Q: What does revTPSS give for rock salt titanium carbide (Fm-3m, cubic) (9 GPa)?
A: The density of states within about 0.2 eV of the Fermi level is 0.144 states/eV per atom.

Task: estimate the PBE result for orthorhombic WGeSi (Cmmm, orthorhombic) (+2.4% isotropic strain within the (001) plane).
Answer: density of states within about 0.2 eV of the Fermi level 0.240 states/eV per atom, energy relative to the unstrained cell 23.36 meV/atom and mean in-plane stress, positive in tension 10.14 GPa

Task: estimate the PBE result for CoPdSi2 (P21) (+3% biaxial strain in the (100) plane).
Answer: density of states within about 0.2 eV of the Fermi level 0.433 states/eV per atom, energy relative to the unstrained cell 13.74 meV/atom and mean in-plane stress, positive in tension 5.532 GPa

Q: What does PBE give for orthorhombic NbTa2Si6 (C222, orthorhombic) (+0.8% isotropic strain within the (100) plane)?
A: The density of states within about 0.2 eV of the Fermi level is 0.385 states/eV per atom, the energy relative to the unstrained cell is 2.588 meV/atom and the mean in-plane stress, positive in tension is 3.551 GPa.

Q: What does PBEsol give for monoclinic PdCo6 (C2/m, monoclinic) (-3% isotropic strain within the (100) plane)?
A: The density of states within about 0.2 eV of the Fermi level is 1.060 states/eV per atom, the spin polarisation near the Fermi level is -68.94 %, the largest spin moment on one atom is 1.664 μB and the mean in-plane stress, positive in tension is -10.66 GPa.

Task: estimate the r2SCAN+rVV10 result for rhombohedral NiPtAg4Li2 (R-3m, rhombohedral).
Answer: density of states within about 0.2 eV of the Fermi level 0.339 states/eV per atom

Task: estimate the PBEsol result for rhombohedral MnCo (R-3m, rhombohedral) (shear strain of +2.4% between the [11-20] and [0001] directions).
Answer: density of states within about 0.2 eV of the Fermi level 1.683 states/eV per atom and mean Fermi velocity 3.183 10⁵ m/s

Q: What does r2SCAN give for hcp ruthenium (P6_3/mmc, hexagonal)?
A: The density of states within about 0.2 eV of the Fermi level is 0.800 states/eV per atom and the mean Fermi velocity is 6.645 10⁵ m/s.

Task: estimate the RPBE result for rhombohedral AlNb (R-3m, rhombohedral).
Answer: density of states within about 0.2 eV of the Fermi level 0.734 states/eV per atom and mean Fermi velocity 4.718 10⁵ m/s

Q: What does PBEsol give for trigonal Bi2NiRu (P-3m1, trigonal) (+1.6% isotropic strain within the (0001) plane)?
A: The density of states within about 0.2 eV of the Fermi level is 0.785 states/eV per atom.

Q: What does PBEsol give for hexagonal PdTiGe (P-62m, hexagonal)?
A: The density of states within about 0.2 eV of the Fermi level is 0.513 states/eV per atom.

Task: estimate the WC result for fluorite-type LaH2 (Fm-3m).
Answer: density of states within about 0.2 eV of the Fermi level 0.329 states/eV per atom and mean Fermi velocity 4.947 10⁵ m/s